First-principles data

With harmonic transition-state theory on rev-vdW-DF2, we obtain for the reaction MoCp2* + H* → Mo(Cp)* + CpH* on Mo(110) (remark: this method missed its lab check on barriers; the saddle is only one stage's, and another may be higher; DFT didn't follow the whole path) a log10(k<sub>f</sub>/s⁻¹) at 200 °C, per site at unit coverages of -6.3, a log10(k<sub>f</sub>/s⁻¹) at 300 °C, per site at unit coverages of -2.9, a log10(k<sub>f</sub>/s⁻¹) at 400 °C, per site at unit coverages of -0.6 and a log10(k<sub>rev</sub>/s⁻¹) at 300 °C, per site at unit coverages of 3.2.
With r2SCAN on HSE06 geometries, we obtain for a P dopant on an Al site (P<sub>Al</sub>) in alpha-alumina in R-3c, #167 (charge -1, spin 1/2, about C3 symmetry, nucleus: Al with 6 O at 1.79 to 2.06 Å, 2.96 Å from the atom with the most spin, mean of 3 alike) a ²⁷Al C<sub>Q</sub> of -3.54 MHz and an integrated spin magnetization in the atom's Voronoi volume of 0.001 electrons.
Calculations on CH3C(CH)OH adsorbed on Ni(111) with r2SCAN+rVV10//rev-vdW-DF2 (remark: the same calculation in rev-vdW-DF2 missed its lab check) yield a reaction energy to form it from the gases CH<sub>4</sub>, H<sub>2</sub>O and H<sub>2</sub> of 2.89 eV.
Calculations on a Cr dopant on a Si site (Cr<sub>Si</sub>) in 4H-silicon carbide in P6<sub>3</sub>mc, #186 (4H polytype, neutral defect on the hexagonal Si site with 2 unpaired electrons) with PBEsol (partly with r2SCAN force constants) + T-matrix (remark: not checked against measurements; leaves out scattering by the defect's spin or reorientation; from a small supercell, whose images affect the defect strongly) yield a phonon frequency at the scattering resonance of 6.3 THz.
Calculations on a P dopant on a Si site (P<sub>Si</sub>) in zircon-type hafnium silicate (total spin moment of 1 μB in the 0 charge state and 0 μB in the -1 charge state) with HSE06 + one-dimensional multiphonon theory (remark: one charge is never the lowest (negative U); it has rearranged away from the named sites; one vibration describes it poorly; near or past the s-wave limit, so it only shows fast capture; such values missed their lab check badly, and real capture can be far faster) yield a direct NMP electron capture cross section, 300 K, charge state 0 of 5.6e-13 cm², a direct NMP electron capture cross section, 150 K, charge state 0 of 8e-13 cm², a direct NMP electron capture cross section, 450 K, charge state 0 of 4.6e-13 cm², a C<sub>n</sub> (300 K, direct multiphonon capture, defect charge q = 0 before capture) of 2.6e-06 cm³/s and an activation energy of the electron capture cross-section near 300 K, charge state 0 of -0.01 eV.
With HSE06 on r2SCAN+rVV10 geometries, we obtain for P21/c monoclinic HfO<sub>2</sub> doped with Zr on 25% of cation sites, dopants filling adjacent cation planes in turn, planes normal to b of the polar phase (supercell of Hf<sub>24</sub>Zr<sub>8</sub>O<sub>64</sub>, σ<sub>ij</sub> = 0 for all components) (remark: not checked against measurements) an offset of the highest occupied level from that of the polar Pca2_1 phase, aligned at the anions of 0.04 eV and a conduction band minimum relative to that of the polar Pca21 phase (aligned at the anions) of -0.24 eV.
With DFT-r2SCAN, we obtain for monoclinic (P21/c) Hf<sub>0.5</sub>Zr<sub>0.5</sub>O<sub>2</sub> where Y and Ga occupy 3.12% and 3.12% of the cation sites and compensating vacancies occupy 1.56% of the O sites (zero stress, one Hf<sub>15</sub>Zr<sub>15</sub>YGaO<sub>63</sub> special quasirandom structure (SQS)) a tr(ε^S)/3 (static, relative) of 18.8, a lowest principal clamped static permittivity ε^S of 16.2, an ε<sub>2</sub>^S (static, ε<sub>1</sub>^S ≤ ε<sub>2</sub>^S ≤ ε<sub>3</sub>^S, principal values) of 19.5 and a largest principal low-frequency dielectric constant, clamped (fixed strain) of 20.8.
Calculations on randomly distributed substitutional B on Si sites in nickel monosilicide in Pnma, #62 (6.2 defects per 100 lattice sites, i.e. 12% of the Si sublattice) with r2SCAN on PBEsol geometries (remark: a cell changed shape, which a film might not allow) yield an approximate Ni share of the projected DOS at the Fermi level of 81 %, an approximate Si share of the projected DOS at the Fermi level of 16 % and an approximate B share of the projected DOS at the Fermi level of 3 %.
Calculations on Hf2PbC in P63/mmc with DFT-PBEsol (remark: not checked against measurements) yield a ħ²ω_p² (Drude, E ∥ a) of 35.3 eV² and a c-axis Drude plasma energy squared of 9.19 eV².
With DD-r2SCAN, we obtain for a Mn dopant on an In site (Mn<sub>In</sub>) in bixbyite indium oxide (lowest-energy structure taken separately for each charge) (remark: the supercell may bias an open shell's anisotropy; not checked against measurements) a lowest (most negative or least positive) strain derivative of the formation energy among defect orientations, (001) biaxial tension, q = 0 of 54 meV/%, a maximum dE_f/dε over defect orientations for biaxial tensile strain in the (001) plane, charge state 0 of 73 meV/%, a strain sensitivity of the defect formation energy under [110] uniaxial tensile stress, signed minimum over orientations (q = 0) of -25 meV/% and a strain sensitivity of the defect formation energy under [110] uniaxial tensile stress, signed maximum over orientations (q = 0) of 72 meV/%.
Calculations on Mo(CO)6 adsorbed on a full inhibitor layer of iodoethane (bound by EtI → C2H4* + I* + ½ H2; 2.7 per nm²) on bare W(110) slab (1.48 nm² slab cell, gas phase at 10 Pa) with transition-state theory on rev-vdW-DF2//r2SCAN+rVV10 (remark: not checked against measurements; with estimated vibrations) yield a log₁₀ of the equilibrium fractional surface coverage of the undissociated molecule at 250 °C, reactions excluded of -9.8.
With harmonic transition-state theory on rev-vdW-DF2, we obtain for the reaction AlH(iPr-amd)* → AlH* + iPr-amd* on Al-terminated θ-CuAl2(001) (iPr-amd: N,N'-diisopropylacetamidinate) (remark: this method missed its lab check on barriers; the saddle has no imaginary mode on a rigid slab) a log10 of the forward rate constant in s⁻¹ at 200 °C of 1.6, a log10 of the forward rate constant in s⁻¹ at 300 °C of 3.7, a log10 of the forward rate constant in s⁻¹ at 400 °C of 5.1 and a log10(k<sub>rev</sub>/s⁻¹) at 300 °C, per site at unit coverages of 2.5.
Calculations on the iodine adatom layer on (010)-oriented ScSi with Sc/Si surface termination (axes chosen so that c < a < b) (supercell area of 1.16 nm²) with optB88-vdW//rev-vdW-DF2 (remark: not checked against measurements; the program warned about an electronic state) yield an adsorbate formation energy averaged over the layer, 0.9 nm⁻², with the chemical potential set by I2(g) of -2.80 eV, an adsorbate formation energy averaged over the layer, 1.7 nm⁻², with the chemical potential set by I2(g) of -2.76 eV, an adsorbate formation energy averaged over the layer, 2.6 nm⁻², with the chemical potential set by I2(g) of -2.72 eV, an adsorbate formation energy averaged over the layer, 3.4 nm⁻², with the chemical potential set by I2(g) of -2.69 eV, an adsorbate formation energy averaged over the layer, 4.3 nm⁻², with the chemical potential set by I2(g) of -2.60 eV and an adsorbate formation energy averaged over the layer, 5.2 nm⁻², with the chemical potential set by I2(g) of -2.52 eV.
With r2SCAN-D4//ωB97X-D3(BJ), we obtain for the gas-phase DEA channel PtO(OH) + e⁻ → PtO + OH⁻ (remark: not checked against measurements) a thermochemical threshold at 0 K of 1.92 eV.
With DFT-HSE06, we obtain for a Se dopant on an O site (Se<sub>O</sub>) in alpha-quartz silica (μ<sub>tot</sub>(q = -1) = 1 μB, μ<sub>tot</sub>(q = -2) = 0 μB, q = -1 in a metastable atomic configuration) (remark: one charge is never the lowest (negative U); such energies were too low in their lab check) a vertical emission energy for recombination of a conduction band electron with the defect in charge state -1 of 1.36 eV, a vertical excitation energy from the defect level to the CBM, initial charge state -2 of 3.42 eV, a vertical emission energy for recombination of a valence band hole with the defect in charge state -2 of 4.40 eV and an E<sub>abs</sub> for hole photoemission to the valence band from q = -1 (vertical) of 6.46 eV.
Calculations on the gas-phase dissociation GeMe3(NMe2)⁺ → GeMe2(NMe2) + CH3⁺ with ωB97M-V//ωB97X-D3(BJ) (remark: not checked against measurements) yield a D(0 K) of 5.81 eV.
Calculations on a N–Sn defect pair (N<sub>i</sub>–Sn<sub>Si</sub>) in silicon (lowest-energy structure taken separately for each charge) with DFT-HSE06 yield a relaxation volume at charge -1, Fermi level at the top of the valence band of 13.4 Å³, a charge-state -1 relaxation volume, Fermi level pinned to the conduction band edge of 16.2 Å³, a lowest (most negative or least positive) strain derivative of the formation energy among defect orientations, (001) biaxial tension, charge state -1, Fermi level at the valence band maximum of -196 meV/%, an upper bound over defect orientations of the formation energy change per unit tensile biaxial strain in the (001) plane, charge -1, Fermi level at VBM of 83 meV/%, a strain derivative of the defect formation energy for uniaxial stress along [110] (tensile strain positive), charge state -1, E<sub>F</sub> at the VBM, minimum over defect orientations of -119 meV/% and an upper limit over orientations of the formation energy vs. tensile strain slope, uniaxial stress along [110], charge -1, Fermi energy at the valence band edge of 101 meV/%.
Calculations on the reaction Al* + F* + HI(g) → AlI* + HF(g) at a top Al atom (originally bonded to 5 F) on amorphous AlF<sub>3</sub> (1.39 nm² supercell) with rev-vdW-DF2//r2SCAN+rVV10 (remark: not checked against measurements; one site of one small amorphous model) yield a ΔE of ligand uptake of 0.50 eV.
With HSE06+rVV10 on r2SCAN+rVV10 geometries, we obtain for one Fe atom on free-standing pristine monolayer 1T-PtS2 (remark: not checked against measurements; a trap on the path costs more to leave; assumes that the spin changes freely) an energy barrier for passing through the monolayer from the landing site of 1.04 eV.
With r2SCAN+rVV10 on rev-vdW-DF2 geometries, we obtain for an ordered monolayer of the amine C8H19N (R-NH2 → RNH2*, R = octyl) on clean monoclinic WO<sub>3</sub>(001) (Γ = 3.69 molecules nm⁻², 2/cell) (remark: not checked against measurements) a reaction energy per molecule relative to the uncoated surface and gas-phase molecules (negative = favorable) of -2.21 eV.
With PBE0-D3(BJ)//ωB97X-D3(BJ), we obtain for the gas-phase reaction Si(CH3)3(OCH3) + SiH(OSiH3)3 → SiH(CH3)3 + Si(OCH3)(OSiH3)3 (second reactant: a molecular model of a hydride; surface modeled: silica) (remark: not checked against measurements) an enthalpy of activation at 298 K (singlet pathway, from separated reactants) of 95.1 kJ/mol.
With transition-state theory on rev-vdW-DF2//r2SCAN+rVV10, we obtain for the reaction Mo(PhEt)2 → C16H19Mo* + H* (by C-H scission, on the surface's metal atoms; Mo(PhEt)2 = bis(ethylbenzene)molybdenum) at a full inhibitor layer of butylphosphonic acid (bound by BuPO3H2 → PC4H10O3* + ½ H2; 5.6 per nm²) on clean TiN (100) facet (1.78 nm² slab cell, gas phase at 10 Pa) (remark: not checked against measurements; a surface atom is drawn up, over an unknown barrier; from a constrained structure, not a true saddle; its electronic state is in doubt; the final products' energy is unknown; with estimated vibrations) a log10 of the site-normalised net rate (s⁻¹) at 150 °C, parallel reactions not considered of -99.7, a log10 of the site-normalised net rate (s⁻¹) at 250 °C, parallel reactions not considered of -81.0 and a log10 of the site-normalised net rate (s⁻¹) at 350 °C, parallel reactions not considered of -68.3.
Calculations on an O atom (bonded to 2 Ga and 1 Zn at 1.85 to 2.05 Å) in amorphous oxide of Ga and Zn in the atomic ratio 1:2 (pristine structure from quench run 2) with HSE06 on r2SCAN geometries (remark: such values missed their lab check; a learned potential made the glass) yield a ¹⁷O quadrupolar coupling constant C_Q of 5.76 MHz.
With r2SCAN+rVV10, we obtain for a parallel bilayer of SnS2 on H-MoTe2 midway between AbA BcA and AbA CaB stacking (sites lettered from the bottom, anions in capitals, strained to a common lattice) (remark: not checked against measurements; rough, as the gap is nearly or fully closed) an E<sub>rel</sub> (reference: AbA BcA stacking) of 27.49 meV per unit cell, an interlayer distance between facing atomic planes of 3.439 Å and an out-of-plane potential difference (top minus bottom, in vacuum) of -69.9 mV.
Calculations on h-BN-like bulk GaN (layers kept flat) with 6.25% of the cations replaced by Ca and 2.08% of the N atoms removed for charge compensation (zero stress, one Ga<sub>45</sub>Ca<sub>3</sub>N<sub>47</sub> special quasirandom structure (SQS)) with r2SCAN+rVV10 yield an average effective coordination number of Ga of 3.7, a mean bond length at Ga sites of 1.962 Å, an average effective coordination number of Ca of 4.2, a mean bond length at Ca sites of 2.259 Å, an average effective coordination number of N of 3.7 and a mean bond length at N sites of 1.968 Å.
With PBE0-D3(BJ)//ωB97X-D3(BJ), we obtain for the gas-phase dissociative ionization e⁻ + FeCpH → FeCp⁺ + H + 2 e⁻ (remark: not checked against measurements) a thermochemical threshold at 0 K of 9.63 eV.
Calculations on CF<sub>3</sub>COOH on clean Co(0001) (non-dissociative adsorption, θ = 1.19 nm⁻²) with vdW-DF2 (remark: the same calculation in r2SCAN+rVV10 missed its lab check) yield an adsorption energy, defined as E(adsorbate/surface) − E(surface) − E(free adsorbate) of -0.18 eV.
With DFT-r2SCAN, we obtain for a freestanding (110) thin film (t = 0.71 nm) of aluminum in Fm-3m, #225 (5 ML thick) (remark: not checked against measurements) an E − E<sub>bulk</sub> per atom at 0 K of 0.303 eV/atom and an excess energy normalized by the nominal surface area at 0 K of 1.08 J m-2.
Calculations on an isolated pair of neutral H and Al atoms (lowest electronic state found, relative to the separate atoms) with scalar-relativistic MP2 (remark: not checked against measurements) yield an interaction energy at a separation of 1.2 Å of -1.009 eV and an interaction energy at a separation of 1.3 Å of -1.996 eV.
Calculations on polar orthorhombic (Pca21) HfO<sub>2</sub> with Si on 6.25% of the cation sites ((001) growth plane, -3% biaxial strain, disorder represented by a single quasi-random Hf<sub>30</sub>Si<sub>2</sub>O<sub>64</sub> supercell) with r2SCAN+rVV10 yield a crystallographic density of 10.525 g/cm3 and an effective polar vibrational mode frequency of 332 cm-1.
With ωB97M-V//ωB97X-D3(BJ), we obtain for the gas-phase reaction WCl5 + Si(OH)(NH2)3 → W(OSi(NH2)3)Cl4 + HCl (second reactant: a molecular model of a silanol on nitride; surface modeled: silicon nitride) a κ<sub>Eck</sub> at 100 °C for the highest-lying TS of 1, a κ<sub>Eck</sub> at 200 °C for the highest-lying TS of 1, a κ<sub>Eck</sub> at 300 °C for the highest-lying TS of 1 and a κ<sub>Eck</sub> at 400 °C for the highest-lying TS of 1.
Calculations on a-Ni<sub>2</sub>Al<sub>3</sub> (melt-quenched, frozen ions) with r2SCAN + Kubo-Greenwood on PBEsol geometries (remark: this method missed its lab check on glasses; a learned potential made the glass) yield a residual (temperature-independent) part of the resistivity of 115 μΩ cm.